- hydroxylated (101) surface of α-cristobalite SiO₂, 4.9 OH nm⁻², all single silanols, reaction O-H* + Si(nPr)(OMe)3 → O-Si(OMe)3* + C3H8 (first ligand exchange), in-plane supercell area 1.63 nm²: transition-state theory on HSE06-D3(BJ)//r2SCAN+rVV10 (remark: r2SCAN+rVV10 missed its lab check on barriers; a higher saddle may lie on the way) base-10 logarithm of the rate constant (s⁻¹) at 100 °C, with the adsorbed state as the initial state -15.2, base-10 logarithm of the rate constant (s⁻¹) at 200 °C, with the adsorbed state as the initial state -9.4, base-10 logarithm of the rate constant (s⁻¹) at 300 °C, with the adsorbed state as the initial state -5.7, base-10 logarithm of the rate constant (s⁻¹) at 400 °C, with the adsorbed state as the initial state -3.0